Calculated properties

P(N)-Hᵢ in wurtzite GaN (q = +1, point group Cs) was studied in PBEsol at r2SCAN's lattice (remark: the structure may be metastable in r2SCAN), where its bond length H-N (at the defect) equals 1.038 Å.
A vacancy of Al next to interstitial H in wurtzite AlN (space group P63mc) (charge 0, Cs symmetry) was studied in r²SCAN (remark: the ground state's spin is unsure), where its bond length H-N (at the defect) equals 1.026 Å, its distance H···N (to the nearest acceptor that the defect's H faces) equals 2.507 Å and its net spin moment equals 2 μB.